Calculated properties

| Compound | Space group | Case | Method | Remark | Result |
|---|---|---|---|---|---|
| Ca<sub>2</sub>Li<sub>4</sub>Si<sub>2</sub>S<sub>3</sub> | R-3m | - | r²SCAN | - | crystal density 2.08 g cm⁻³; ΔE vs. competing phases 43 meV atom⁻¹; E<sub>coh</sub> per atom 3.96 eV/atom |
| 6H hexagonal perovskite MgRbCl<sub>3</sub> | - | - | r2SCAN+rVV10 | - | net magnetization 0.00 μB/atom |
| Co<sub>8</sub>Ta<sub>5</sub>Ti<sub>3</sub>Li<sub>3</sub>Si<sub>8</sub> | Amm2 | (100) facet, spin polarisation off | r²SCAN | may be polar | surface energy 2.58 J m⁻² |
| PbTc<sub>3</sub>Mo<sub>5</sub>W<sub>10</sub>Sb | Amm2 | - | r2SCAN+rVV10 | - | heat of formation 0.03 eV/atom |
| B2 SrO | - | - | an estimate of Ce³⁺'s light (r2SCAN+U ΔSCF and a learned potential's force constants, scaled to measurement) | - | estimated Ce³⁺ 5d→4f emission energy 2.60 eV |
| Be<sub>2</sub>SrBO<sub>4</sub>F | P31c | - | HSE | - | calculated E<sub>g</sub> 8.59 eV |
| GeSi3 | P-3m1 | - | r2SCAN+rVV10 | - | elastic shear modulus 64 GPa; E-modulus 157 GPa |
| CaBaGe | Pnma | - | r²SCAN | - | atomic volume 33.3 Å³/atom |
| Cs2Cd6S7 | P-421m | (110) surface | r2SCAN+rVV10 | - | surface energy 0.46 J m⁻² |
| orthorhombic ZnSiN<sub>2</sub> | - | - | r²SCAN | - | calculated E<sub>g</sub> 3.87 eV |
| Ir<sub>3</sub>NiSi<sub>2</sub> | P-4m2 | - | r²SCAN | - | heat of formation -0.54 eV/atom |
| Ca<sub>3</sub>Li<sub>4</sub>Si<sub>2</sub>N<sub>6</sub> | C2/m | (111) facet | r2SCAN+rVV10 | - | surface energy 1.32 J m⁻² |